DFT results

## TiSnS2Se2 (Cm), -3.6% uniaxial strain along [100], other dimensions held
GGA-PBE results
E_strain: 6.858 meV/atom
uniaxial stress (+ tensile, − compressive): -2.461 GPa

## lead indium tantalate (Pmm2)
HSE results
computed minimum vertical band gap: 3.833 eV

## Bi2AlFeO6 (R3), -3% uniaxial strain along [0001]
WC results
remark: not the ground state
net spin moment: 0.50 Bohr magnetons per atom

## Pt2Si (P63/mmc)
MACE-MPA-0 (machine-learned potential) results
remark: doubtful: it relaxed to a cell whose proportions differ from the given one's by over 8%
formation energy per atom: -0.44 eV/atom
experimental value: Pt2Si (I4/mmm): formation enthalpy = -213.4 kJ/mol